Calculated properties

At the r²SCAN+rVV10//rev-vdW-DF2 level, Ir(CH2CHCH)(CO)3(ads) on Ir(211) (remark: the same calculation in rev-vdW-DF2 missed its lab check; some starts fell apart, so it may be short-lived) shows a formation energy (against Ir(s), CH4(g), H2O(g) and H2(g)) of 6.05 eV.

At the r²SCAN+rVV10//rev-vdW-DF2 level, the adsorbed CH3N(CH3)NH species on the N-terminated (10-11) facet of ε-phase TaN (remark: the same calculation in rev-vdW-DF2 missed its lab check) shows a formation energy (against CH4(g), NH3(g) and H2(g)) of 0.97 eV.

According to rev-vdW-DF2, Mo(CO) adsorbed on Si-terminated t-MoSi2(112) (remark: this method missed its lab check) has a formation energy (against Mo(s), CH4(g), H2O(g) and H2(g)) of 1.48 eV.

According to HSE06, O interstitial near the amorphous Al2O3/amorphous InGaZn4O7 interface (7.0 Å into the amorphous InGaZn4O7 from interface 2, bonded to 1 In + 3 Zn at charge +2, bonded to 1 Ga + 2 In + 1 Zn at charge -2, Fermi level at the VBM of amorphous InGaZn4O7, against O2 molecules) (remark: one site in one model; the defect moves or rebonds away from this site; not converged with the cell's size; not checked against measurements) has a formation energy (charge -2) of 3.71 eV.

At the HISS level, H interstitial near the amorphous HfO2/amorphous In3GaZn2O8 interface (host a-HfO2, depth from interface 2: 6.2 Å, bonded neighbors: 1 O at q = +1, 3 Hf at q = -1, Fermi level: VBM of a-In3GaZn2O8, reservoir: H2 molecules) (remark: one site in one model; the H stays a proton, with its electrons on the stack's own atoms; a charge may be bound only by the small cell; not checked against measurements) shows a formation energy (charge 0) of 2.80 eV.

According to rev-vdW-DF2, SiH3SiH2 on N(CH3)2/Mo(110) at a precoverage of 4.5 N(CH3)2/nm² (supercell area of 1.12 nm²) (remark: this method missed its lab check on clean surfaces; the layer rearranges into a higher form than its reference, and a lower one may exist; an adsorbed state may be short-lived) has a formation energy (against SiH4(g) and H2(g)) of -1.32 eV and a change in adsorption energy from the clean surface (positive if weaker) of 0.93 eV.

At the rev-vdW-DF2 level, CHNH(ads) on Cu(111) (remark: this method missed its lab check) shows a formation energy (against CH4(g), NH3(g) and H2(g)) of 2.34 eV.

According to HSE06, interstitial hydrogen near the SiO2-on-Si0.75Ge0.25(001) interface, Si0.75Ge0.25 strained to Si (3.9 Å into the Si0.75Ge0.25 from interface 2, bonded to 2 Si at charge +1, bonded to 1 Si at charge -1, Fermi level at the VBM of Si0.75Ge0.25, against H2 molecules) (remark: one site in one model; not checked against measurements) has a formation energy (charge +1) of 1.02 eV, a formation energy (charge 0) of 1.61 eV and a formation energy (charge -1) of 1.98 eV.

According to HSE06, V_O near the SiO2/Si(110) interface (a-SiO2, 3.5 Å from interface 1, 2-Si-bonded site, EF at Si VBM, chemical potential from the O2 molecule) (remark: one site in one model; not converged with the cell's size; not checked against measurements) has a formation energy (charge +2) of 8.05 eV.

At the r2SCAN level, N on O's site in amorphous InGaZnO4 (at an O site originally bonded to Zn at 1.92 Å, Zn at 1.95 Å, In at 2.09 Å, Zn at 2.22 Å, Fermi level at the conduction band minimum, against ½N2 and ½O2) (remark: a learned potential made the glass; not checked against measurements, and a related check on crystals missed; one site in one model) shows a formation energy (charge +1) of 5.54 eV and a formation energy (charge -1) of 4.37 eV.

According to HSE06 (relaxed in HSE06), an interstitial N2 molecule in amorphous In2O3 (at a site beside a void where it rests at charge 0 as an N2 molecule, with N bonded to no metal, and N bonded to In at 2.58 Å, Fermi level at the conduction band minimum, against N2 gas) (remark: a learned potential made the glass; not checked against measurements; without dispersion; one site in one model; includes a lasting rearrangement of the glass) has a formation energy (charge 0) of 1.60 eV.

According to HSE06, H_i in a-In-Zn-O (In:Zn = 1:3) (mean over 4 sites with 1 In + 2 Zn around the site, Fermi level at the conduction band minimum, against ½H2) (remark: a learned potential made the glass; not checked against measurements; some of its traps are shallow in r2SCAN, and may ionise in a larger cell) has a formation energy (charge -1, counting only the hydride at -1) of 1.24 eV.

According to HSE06 (relaxed in HSE06), interstitial O in amorphous In-Zn oxide (In:Zn = 1:1) (at a site where it rests at charge 0 as a peroxide ion, with O bonded to Zn at 2.02 Å, In at 2.24 Å, and O bonded to In at 2.19 Å, In at 2.32 Å, Fermi level at the conduction band minimum, against ½O2) (remark: a learned potential made the glass; not checked against measurements, and a related check on crystals missed; one site in one model; includes a lasting rearrangement of the glass) has a formation energy (charge -1) of 0.50 eV and a formation energy (charge -2) of -0.44 eV.

At the RPBE//rev-vdW-DF2 level, SiCl2CH2CHCH2 adsorbed on δ-Ni2Si(100) (b < a < c setting) with Ni termination (remark: the same calculation in rev-vdW-DF2 missed its lab check) shows a formation energy (against CH4(g), SiH4(g), HCl(g) and H2(g)) of 0.69 eV.

At the r²SCAN+rVV10//rev-vdW-DF2 level, PO(ads) on Ru(10-15) (remark: the same calculation in rev-vdW-DF2 missed its lab check) shows a formation energy (against H2O(g), PH3(g) and H2(g)) of -3.02 eV.

According to rev-vdW-DF2, SiF adsorbate on CoSi2(111), Si-terminated (remark: this method missed its lab check) has a formation energy (against HF(g), SiH4(g) and H2(g)) of -1.73 eV.